First-principles data

At the r²SCAN-L level, In5GaTe8 (space group I-4) (+3% uniaxial strain along [001]) shows a DOS within ~0.4 eV of EF of 0.320 states/eV per atom.
At the HSE06 hybrid DFT level, trigonal Hg6Se5Te (space group P-3m1, trigonal) (lattice parameters set to Sn6Se5Te values) (remark: doubtful) shows a DOS within ~0.4 eV of EF of 0.317 states/eV per atom.
According to PBEsol+U, Pb3ZrTiRuO9 (space group Amm2) has a DOS within ~0.4 eV of EF of 0.215 states/eV per atom, a spin polarization near EF of -37.47 % and a largest on-site spin moment of 1.306 Bohr magnetons.
According to BEEF-vdW, orthorhombic Pd2Ni12CuAg (space group Cmmm, orthorhombic) has a DOS within ~0.4 eV of EF of 1.393 states/eV per atom, a spin polarization near EF of -65.11 % and a largest on-site spin moment of 0.660 Bohr magnetons.
At the optB88-vdW level, tetragonal Cr3PtN (space group P-4m2, tetragonal) shows a DOS within ~0.4 eV of EF of 0.987 states/eV per atom and a largest on-site spin moment of 1.460 Bohr magnetons.
At the r²SCAN+rVV10 level, hexagonal ZrNbGaC (space group P-6m2, hexagonal) (P-6m2 atomic arrangement with 0% mixed pairs) shows a DOS within ~0.4 eV of EF of 0.376 states/eV per atom and a total energy with respect to the P-6m2 configuration with 33% unlike-atom pairs of 22.93 meV per atom.
At the DFT (PBEsol) level, Ti2Co3Zn (space group P-3m1) shows a DOS within ~0.4 eV of EF of 0.790 states/eV per atom.
At the MS0 level, orthorhombic YCo2Si2 (space group Fmmm, orthorhombic) (lattice parameters set to UCo2Si2 values) shows a DOS within ~0.4 eV of EF of 0.381 states/eV per atom.
At the MS1 level, tetragonal NiCu4 (space group P42/m, tetragonal) (at p = 4 GPa) shows a DOS within ~0.4 eV of EF of 0.498 states/eV per atom.
According to r2SCAN meta-GGA, monoclinic Y4Co2Sn5 (space group C2/m, monoclinic) ((010) in-plane biaxial strain of -0.5%) has a DOS within ~0.4 eV of EF of 0.592 states/eV per atom, a strain energy Es of 0.531 meV per atom and an avg. in-plane stress (+ = tension) of -0.766 GPa.
At the WC level, Ti2TaMoC3 (space group P1) shows a DOS within ~0.4 eV of EF of 0.413 states/eV per atom.
At the OFR2 level, tetragonal TiRhCoIn (space group I-4m2, tetragonal) shows a DOS within ~0.4 eV of EF of 0.423 states/eV per atom and a largest on-site spin moment of 1.233 Bohr magnetons.
According to r²SCAN+rVV10, AlCrRh4Ga2 (space group P4/mmm) has a DOS within ~0.4 eV of EF of 0.452 states/eV per atom and a largest on-site spin moment of 3.090 Bohr magnetons.
According to MS-B86bl, monoclinic Ba2Os3O8 (space group C2/m, monoclinic) has a DOS within ~0.4 eV of EF of 0.569 states/eV per atom.
According to DFT (PBEsol), rhombohedral W3Si4C7 (space group R3m, rhombohedral) (at p = 7.5 GPa) has a DOS within ~0.4 eV of EF of 0.331 states/eV per atom.
At the DFT-LDA level, trigonal W3VSe3Te5 (space group P3m1, trigonal) shows a DOS within ~0.4 eV of EF of 0.243 states/eV per atom, a spin polarization near EF of -10.47 % and a largest on-site spin moment of 0.710 Bohr magnetons.
According to r2SCAN meta-GGA, tetragonal Mn3Fe7Pt2Pd2 (space group P4mm, tetragonal) (remark: not the ground state) has a DOS within ~0.4 eV of EF of 0.515 states/eV per atom, a spin polarization near EF of -21.03 % and a largest on-site spin moment of 3.397 Bohr magnetons.
At the DFT (PBEsol) level, cubic Ta12SnRh3 (space group Fm-3, cubic) shows a DOS within ~0.4 eV of EF of 0.900 states/eV per atom.
According to GAM, monoclinic FeS2I (space group C2/m, monoclinic) ((001) in-plane biaxial strain of +4.5%) has a DOS within ~0.4 eV of EF of 1.012 states/eV per atom and a largest on-site spin moment of 2.469 Bohr magnetons.
At the DFT-LDA level, triclinic Co3RuNi4Si4 (space group P-1, triclinic) ((100) in-plane biaxial strain of -2%) shows a DOS within ~0.4 eV of EF of 0.763 states/eV per atom.
According to vdW-DF2, orthorhombic MgHf4TiNi6 (space group Imm2, orthorhombic) ((001) in-plane biaxial strain of -0.5%) has a DOS within ~0.4 eV of EF of 0.817 states/eV per atom.
At the DFT (PBEsol) level, TiAlB4 (space group P6/mmm) (+1.5% biaxial strain in the (11-20) plane) shows a DOS within ~0.4 eV of EF of 0.209 states/eV per atom, a strain energy Es of 6.379 meV per atom and an avg. in-plane stress (+ = tension) of 7.979 GPa.
According to r²SCAN+D3(BJ)-ATM, rhombohedral Ba4BiO6 (space group R-3c, rhombohedral) ((10-10) in-plane biaxial strain of +1.2%) has a DOS within ~0.4 eV of EF of 0.235 states/eV per atom.
At the DFT (PBEsol) level, hexagonal In2SbAs (space group P-6m2, hexagonal) (at p = 4 GPa) shows a DOS within ~0.4 eV of EF of 0.422 states/eV per atom.
According to PBEsol+SOC, Mo3InO9 (space group P6mm) has a DOS within ~0.4 eV of EF of 0.315 states/eV per atom, a largest on-site spin moment of 0.211 Bohr magnetons and a maximum absolute local orbital moment of 0.031 Bohr magnetons.
According to DFT (PBEsol), rhombohedral MgVN2 (space group R-3m, rhombohedral) (ferromagnetic) has a DOS within ~0.4 eV of EF of 0.470 states/eV per atom, a spin polarization near EF of 6.97 %, an arithmetic mean of the Voigt and Reuss shear moduli of 168.9 GPa, a Young's modulus (Voigt–Reuss–Hill average) of 406.0 GPa, a single-crystal elastic constant C11 of 467.6 GPa and a single-crystal elastic constant C12 of 85.69 GPa.
According to DFT-LDA, AgAu7CuSn2 (space group Cm) has a DOS within ~0.4 eV of EF of 0.317 states/eV per atom.
According to r²SCAN+D3(BJ)-ATM, orthorhombic Lu5TiZn6 (space group Immm, orthorhombic) has a DOS within ~0.4 eV of EF of 0.597 states/eV per atom, a spin polarization near EF of 0.02 % and a largest on-site spin moment of 1.258 Bohr magnetons.
At the DFT (PBEsol) level, monoclinic Cu3SbSe4 (space group Pc, monoclinic) shows a DOS within ~0.4 eV of EF of 0.514 states/eV per atom and a ΔE vs. I-42m order of 50.27 meV per atom.
According to HSE06 hybrid DFT, cubic LaAg3O4 (space group Pm-3n, cubic) has a DOS within ~0.4 eV of EF of 0.279 states/eV per atom.
According to r2SCAN meta-GGA, orthorhombic Pd2B (space group Pnnm, orthorhombic) (at p = 4 GPa) has a DOS within ~0.4 eV of EF of 0.249 states/eV per atom.
At the DFT (PBEsol) level, trigonal Nb4MoSi3C8 (space group P3m1, trigonal) shows a DOS within ~0.4 eV of EF of 0.458 states/eV per atom.